Computed values

compound  space group  system  theory  remark  result
rhombohedral In3Co4Mn  No. 166  biaxially strained by +1.5% in the (0001) plane  PET-OMat-S (machine-learned potential)  -  mean atomic volume 14.7 A^3/atom
orthorhombic CuK2C2O6  No. 43  -  r2SCAN+D3(BJ)  doubtful  harmonic average of the effective mass of holes over crystal directions 5.864 mₑ
orthorhombic Sn8IrNi  No. 21  -  SevenNet-0 (machine-learned potential)  -  mean atomic volume 23.6 A^3/atom
Ag2Au6GaSb  C2  -  OFR2  -  N(E) within ~0.2 eV of EF 0.287 states/eV per atom
cubic BiIrTi6  No. 200  pressurized to 6 GPa  vdW-DF-C09  -  N(E) within ~0.2 eV of EF 1.099 states/eV per atom
tetragonal Al3Rh2W  No. 123  -  r²SCAN  -  N(E) within ~0.2 eV of EF 0.549 states/eV per atom
tetragonal Al5CoRh4  No. 123  -  HSE06  -  lowest zone-centre optic mode frequency (negative when imaginary) 80.92 cm-1
tetragonal Cd5Ni2Zr  No. 139  at the lattice parameters of ZrNi2Al5  r²SCAN  -  N(E) within ~0.2 eV of EF 0.594 states/eV per atom
monoclinic C15H7Cl2N4O2  No. 14  pressurized to 2 GPa  rev-vdW-DF2  -  calculated Eg 0.31 eV
rhombohedral SnIn2I6  No. 146  -  SevenNet-0+D3(BJ) (machine-learned potential)  -  G_VRH 4.88 GPa; polycrystalline Young's modulus (Hill) 13.24 GPa; second-order elastic constant C11 24.52 GPa; second-order elastic constant C12 11.68 GPa; second-order elastic constant C13 11.41 GPa; second-order elastic constant C33 20.83 GPa
rhombohedral SnInPd4Mn2  No. 166  ISPIN = 1  vdW-DF-cx  -  N(E) within ~0.4 eV of EF 1.831 states/eV per atom
monoclinic InAl2Cu4BS8  No. 5  biaxially strained by -1% in the (001) plane  PET-OMAD-S (machine-learned potential)  -  energy difference ΔE with respect to the unstrained lattice 1.667 meV atom⁻¹; avg. in-plane stress (+ = tension) -1.508 GPa